CsKLaBiSe4 (space group P2/m) by LAK -> formation enthalpy -1.45 eV atom⁻¹